Within TASK on r2SCAN geometries, Tl-substituted 4H-SiC (P63mc, 6.25% of C atoms replaced, dopant density 3.0×10²¹ cm⁻³) (periodic supercell, dopant charge state q = 0, h site next to 4 Si, undoped r2SCAN cell parameters, site point group 3m, SOC not included) (remark: not checked against measurements; the structure may be peculiar to so small a cell; another form is close in energy, and other methods may prefer it; the conduction band edge is ill-defined) is found to have a shift on doping of the fourth-lowest level into which the conduction band edge splits of 0.523 eV and a spectral weight of the fourth-lowest level into which the conduction band edge splits of 13 %.